DFT results

compound; symmetry; case; functional; remark; result
orthorhombic AlFe2O4; Imma, No. 74; -; r²SCAN; not the ground state; net magnetic moment 1.29 μB/atom
InGaSe2; P-6m2; -; PBE+D3; -; lowest optical phonon at the zone centre (negative if imaginary) -41.58 cm⁻¹
Cu2Al3; P-3m1; -; EAM (force field); without LO-TO splitting; highest zone-center phonon frequency 300 cm-1
trigonal CN2Nb3Ta3; P3m1, No. 156; -2.25% biaxial strain in the (0001) plane; LDA; -; density of states within about 0.2 eV of the Fermi level 0.407 states/eV per atom